{"compound": "orthorhombic TiRu2P3", "space_group": "Pmn21", "method": "r²SCAN+rVV10", "remark": "the magnetic order is undecided", "magnetization M [μB/atom]": 0.03}
{"compound": "Pd2InF7", "space_group": "C2221", "method": "DFT (r2SCAN)", "magnetization M [μB/atom]": 0.00}
{"compound": "CaTiO2", "space_group": "R-3m", "method": "r²SCAN+U", "magnetization M [μB/atom]": 0.00}
{"compound": "monoclinic Ga2TaO5", "space_group": "P21/c", "method": "DFT (r2SCAN)", "magnetization M [μB/atom]": 0.00}
{"compound": "trigonal MgGeBi2", "space_group": "P3m1", "method": "r²SCAN+rVV10", "magnetization M [μB/atom]": 0.00}
{"compound": "tetragonal NdAlBi2", "space_group": "I4122", "method": "DFT (r2SCAN)", "remark": "4f moments left out", "magnetization M [μB/atom]": 0.00}
{"compound": "orthorhombic PtSiO4", "space_group": "Pnc2", "method": "DFT (r2SCAN)", "magnetization M [μB/atom]": 0.00}
{"compound": "triclinic ZrC2O5", "space_group": "P-1", "method": "r²SCAN+rVV10", "magnetization M [μB/atom]": 0.00}
{"compound": "HgCd2BeTe4", "space_group": "Pmn21", "method": "r²SCAN+rVV10", "magnetization M [μB/atom]": 0.00}
{"compound": "orthorhombic SrCa4Si2", "space_group": "Pmc21", "method": "DFT (r2SCAN)", "magnetization M [μB/atom]": 0.06}
{"compound": "monoclinic Ti2Nb3C", "space_group": "C2", "method": "DFT (r2SCAN)", "magnetization M [μB/atom]": 0.00}
{"compound": "orthorhombic Gd2RuO5", "space_group": "Pnma", "method": "DFT (r2SCAN)", "remark": "the magnetic order is undecided", "magnetization M [μB/atom]": 0.00}
{"compound": "Ag2ZnSnS3", "space_group": "P1", "method": "r²SCAN+rVV10", "magnetization M [μB/atom]": 0.00}
{"compound": "monoclinic OsSbSe", "space_group": "P21", "method": "r²SCAN+rVV10", "magnetization M [μB/atom]": 0.00}
{"compound": "trigonal ScNiZn3Bi4", "space_group": "P3", "method": "r²SCAN+rVV10", "magnetization M [μB/atom]": 0.00}
{"compound": "monoclinic Ag5TiS4", "space_group": "Cm", "method": "r²SCAN+rVV10", "magnetization M [μB/atom]": 0.00}